First-principles data

## the reaction C2H6* → 2 CH3* on Si-terminated HfSi(210) (axes b < c < a)
rev-vdW-DF2 results
remark: not checked against measurements
reaction energy (each species adsorbed separately): 0.69 eV

## Si surface vacancy on Fe2P-structured Pd2Si(0001) with mixed Pd–Si termination, ideal cut, lowest-energy termination
PBEsol + transition-state theory with r2SCAN vibrations results
remark: the same calculation in r2SCAN missed its lab check on pure metals' adatoms; the vibrations may not be converged with the k-points; the crystal distorts easily, so it may depend on the cell; may be far off, as the crystal is nearly unstable
log10 of the defect's own diffusion coefficient in cm²/s at 300 °C: -11.1
log10 of the surface mass-transport diffusivity δD in cm³/s at 100 °C (stoichiometric crystal): -34.6
log10 of the surface mass-transport diffusivity δD in cm³/s at 300 °C (stoichiometric crystal): -25.7
log10 of the surface mass-transport diffusivity δD in cm³/s at 400 °C (stoichiometric crystal): -23.1

## H in place of one Si atom in the top plane of the Co/Si-terminated CoSi(100) surface, H sits at the side of the vacancy, whose formation is included
rev-vdW-DF2 results
remark: run without spin, though it may be magnetic
height of H above the clean surface's top atoms: 0.21 Å
displacement of H from the lattice site: 1.23 Å
distance from H to the nearest Co: 1.60 Å
Bader charge of H: -0.24 e
largest displacement of a host atom: 0.14 Å

## the reaction 3 MoO2Br2(g) → Mo(s) + 2 MoOBr3(g) + 2 O2(g)
RPBE//rev-vdW-DF2 results
remark: this method missed its lab check, putting depositions too far uphill
electronic reaction energy: 10.24 eV
reaction free energy with each gas at 1 bar (200 °C): 9.33 eV
reaction free energy with each gas at 1 bar (300 °C): 9.15 eV
reaction free energy with each gas at 1 bar (400 °C): 8.97 eV

## hexagonal La2O3 [P-3m1], V_La-Sn_La complex, in the lowest form on its migration path
HSE results
remark: a rival form or path lies close; depends on the cell's size; not checked against measurements
lowest principal value of the elastic dipole (positive if it expands the crystal) (charge -2, Fermi level at the valence band top): -4.8 eV
middle principal value of the elastic dipole (positive if it expands the crystal) (charge -2, Fermi level at the valence band top): 2.1 eV
highest principal value of the elastic dipole (positive if it expands the crystal) (charge -2, Fermi level at the valence band top): 5.4 eV

## initially bare Si0.5Ge0.5(100), with buckled dimers (p(2×2)), after adsorbing 6.5 Br per nm², 1.23 nm² cell
r2SCAN+rVV10 results
remark: one random arrangement of the alloy
mean Bader charge (added Br bonded to 1 Ge): -0.43 e
mean Br-Ge bond length (added Br bonded to 1 Ge): 2.314 Å

## amorphous InGaZnO_x (In/Ga/Zn molar ratio 5/1/6), O atom (bonded to 1 In and 2 Zn; 2.64 Å from the defect) at an O vacancy holding one H (charge +1; as H on metal; the missing O was bonded to 2 In and 2 Zn; nearest metals Zn at 2.0 Å, In at 2.2 Å, Zn at 2.2 Å, In at 2.3 Å and Ga at 3.7 Å)
r²SCAN results
remark: such values missed their lab check; a learned potential made the glass
quadrupole coupling C_Q of ¹⁷O: 4.24 MHz
field-gradient asymmetry η: 0.89

## polar orthorhombic (Pca21) ZrO2 with Y on 6.25% of the cation sites and compensating vacancies on 1.56% of the O sites, (111) film at 0% biaxial strain, one quasi-random Zr30Y2O63 cell, lowest unconstrained path found for polarization reversal in 32 formula units
GGA-PBEsol results
remark: not checked against measurements
switching barrier: 27.9 meV per formula unit

## gas-phase ligand exchange Ti(N(CH3)2)4 + Al(CH3)3 → Ti(N(CH3)2)3(CH3) + Al(N(CH3)2)(CH3)2
ωB97X-D3(BJ) results
reaction entropy at 298 K and 1 bar: -5.8 J/(mol K)
zero-point contribution to the reaction enthalpy: 4.1 kJ/mol

## amorphous In-Ga oxide (In:Ga = 1:1), In atom (neighbours O at 2.07, 2.13, 2.13 and 2.18 Å; nearest metal Ga at 2.95 Å; 1.92 Å from the defect) at an O vacancy (charge +1; the missing O was bonded to 2 In and 1 Ga; nearest metals Ga at 1.7 Å, In at 1.9 Å, In at 2.7 Å, Ga at 3.1 Å and Ga at 3.2 Å)
HSE06 on r2SCAN geometries results
remark: a learned potential made the glass; this form is never the stable one in HSE06
net s spin on the atom (in its PAW sphere): 0.051 electrons
net p spin on the atom (in its PAW sphere): 0.049 electrons
net d spin on the atom (in its PAW sphere): 0.015 electrons

## bare W(110), Si2Cl6 adsorbed, 1.13 nm² cell, gas at 10 Pa
transition-state theory on r2SCAN+rVV10 results
remark: a lower, reacted state exists
log10 of the equilibrium fractional coverage by the intact molecule, ignoring reactions (250 °C): -5.5

## amorphous SiO2 surface with an OH density of 4.1 nm⁻², reaction [C4H9O3P]H* + HfCl4 → [C4H9O3P]HfCl3* + HCl at a full inhibitor layer of butylphosphonic acid (bound by BuPO3H2 + OH* → PC4H10O3* + H2O; 3.4 per nm²), less one molecule per cell,, 1.45 nm² cell, gas at 10 Pa
transition-state theory on optB88-vdW//r2SCAN+rVV10 results
remark: not checked against measurements; from a constrained structure, not a true saddle; one patch of a glass that a learned potential made; the constraint may raise the top; the products lie above the transition state; the slab has a lower form; with estimated vibrations
Arrhenius activation energy of the reaction from the adsorbed state (250 °C): 0.50 eV
log10 of the rate constant of the reaction from the adsorbed state in s⁻¹ (250 °C): 8.3
log10 of the reaction probability per collision (250 °C): 0.0

## Ta2AlC [P63/mmc], H_i migration
RPBE on rescaled r2SCAN geometries results
remark: not checked against measurements
migration barrier for diffusion within the (001) plane (without zero-point energy): 0.43 eV
migration barrier for diffusion within the (001) plane (with zero-point energy from r2SCAN): 0.44 eV

## InGaZnO4 (amorphous, quench rate = 270 K/ps), O atom (bonded to 1 In and 2 Ga; 3.21 Å from the defect) at an O vacancy holding two H (charge 0; as two H on metals; the missing O was bonded to 2 In, 1 Ga and 1 Zn; nearest metals Ga at 1.8 Å, In at 2.2 Å, In at 2.3 Å, Zn at 2.3 Å and In at 3.6 Å)
r²SCAN results
remark: not checked against measurements; a learned potential made the glass; with the core hole its sign may differ
initial-state O 1s binding-energy shift (relative to its element's mean in the defect-free film): 0.09 eV
initial-state O 1s binding-energy shift (relative to the same atom without the defect): 0.00 eV

## monoclinic ZrO2 [P21/c], Te_O center, on the O site with 4 Zr neighbours at a mean 2.21 Å, net spin 1 μB at charge +5 and 0 μB at charge +4, in a metastable form at charge +5
HSE results
remark: it has rearranged away from the named sites; one charge is never the lowest (negative U); an unsure charge correction; such values missed their lab check
emission width at 0 K (electron capture at charge +5): 0.51 eV

## amorphous In-Zn mixed oxide with a molar In-to-Zn ratio of 1:2, Zn atom (bonded to 4 O at 1.93 to 2.10 Å), defect-free, quenched sample 2
r²SCAN results
remark: such values missed their lab check; a learned potential made the glass; the sign means little, as η is near 1
quadrupole coupling C_Q of ⁶⁷Zn: 17.9 MHz
field-gradient asymmetry η: 0.97